## hexagonal cesium silver selenide CsAgSe (No. 194), (10-11) slab
r2SCAN+rVV10 results
remark: perhaps lowered by a distortion
surface energy per unit area: 0.4 J/m^2

## AlSnF5 (P21), (001) surface
r²SCAN results
ionisation energy: 7.2 eV

## Fr2CsH3 (P-3m1)
HSE06 results
calculated Eg (direct): 3.42 eV

## orthorhombic Sr6GeN2Se (No. 31), (0 1 0) slab
r²SCAN results
surface energy per unit area: 0.6 J/m^2